First-principles data

Compound	Symmetry	Case	Method	Remark	Result
MgZnO2	C2	+0.75% uniaxial strain along [010]	rigid-ion Morse (force field)	-	volume 12 Å³/atom
Hf4S3Se3Te2	Pm	-	PBE+D3(BJ)	-	E_f -1.3 eV/atom
CeRu2Si2	I4/mmm	biaxially strained by -1% in the (001) plane	SevenNet-0 (machine-learned potential)	without LO-TO splitting	ω_max(Γ) 351 cm^-1
TaVWC3	Imm2	-	PBE	-	E_f -0.3 eV/atom
AlCl3	R-3	at the lattice parameters of FeCl3	LDA	-	CBM effective mass 0.47 m₀
Li7Mn4CoO12	C2	-	HSE06	not the ground state	max. atomic spin moment ms 3.709 μB
ScBN2	P-6m2	-	PET-OMat-S (machine-learned potential)	-	volume 11 Å³/atom
Ni3Ag3Al2	Pmm2	biaxially strained by +2% in the (001) plane	EAM (force field)	-	volume 15 Å³/atom